CsMgPuF₆ [No. 74] by r2SCAN => net moment 0.6 μB per atom
TlFe₃Te₃ [No. 11] by r2SCAN => mean Bader charge (Tl) 0.49 e, mean Bader charge (Fe) 0.38 e, mean Bader charge (Te) -0.54 e
La₃Ru₄Ge₄ [No. 217] by r2SCAN => plasma frequency 2.98 eV, rms Fermi velocity 2.85 ×10⁵ m/s, resistivity times mean free path 16.9 ×10⁻¹⁶ Ω m²
CeCl₆F₂ [No. 2] by r2SCAN+rVV10 => volume 24 Å³ per atom
K₃In₂Sb₃ [No. 63] by r2SCAN+rVV10 => field gradient Vzz (In) 2.85 ×10²¹ V/m², field gradient's asymmetry (In) 0.22, quadrupole coupling size (In) 53.3 MHz, highest NQR line (In) 8.84 MHz
W3Pt11 [Amm2] by r2SCAN => absorption of a small sphere in water (400 to 700 nm) 8.1 μm²/μm³, absorption of a small sphere in water (700 to 1350 nm) 3.1 μm²/μm³
C₃₀H₂₀Cd₃N₁₄S₁₂ [No. 2] by r2SCAN+rVV10 => hole mass (along a) 3.6 m_e
ScRhPdPt [No. 47] by r2SCAN => mean Bader basin volume (Sc) 9.4 Å³, mean Bader basin volume (Rh) 16.7 Å³, mean Bader basin volume (Pd) 16.3 Å³, mean Bader basin volume (Pt) 19.2 Å³